Computed values

[GGA-PBEsol] Ag5Sc in F-43m, no. 216 (remark: without LO-TO splitting): maximum zone-center phonon frequency (no LO-TO splitting) = 289 cm-1